[DFT (r2SCAN)] cubic PrAg2Cd [No. 225]: formation energy per atom = -0.28 eV atom⁻¹